Computed values

With HISS, we obtain for defect complex of Al_In and H near the interface of amorphous HfO2 on amorphous In2O3 (3.0 Å deep in a-In2O3, measured from interface 1) (remark: one site in one model; shallow levels aren't counted) a lowest-formation-energy charge state with the Fermi level at the valence band edge of amorphous In2O3 of 3 e and a stable charge state at the CBM of amorphous In2O3 of 1 e.